First-principles data

## the gas-phase reaction Si(SiH3)F3 → SiF3 + SiH3
PBE0-D3(BJ) results
Si-Si distance to the leaving ligand in the reactant: 2.328 Å
summed Wiberg-Mayer bond order to the departing ligand: 0.92
relaxed force constant of the bond that breaks: 181 N/m
atoms-in-molecules (AIM) charge on the leaving ligand in the reactant: 0.52 e
unrelaxed electronic dissociation energy: 344 kJ/mol

## gas-phase reaction SiMe3(SiMe3) → SiMe3 + SiMe3
PBE0-D3(BJ) results
Si-Si distance to the leaving ligand in the reactant: 2.349 Å
summed Wiberg-Mayer bond order to the departing ligand: 0.90
relaxed force constant of the bond that breaks: 164 N/m
unrelaxed electronic dissociation energy: 327 kJ/mol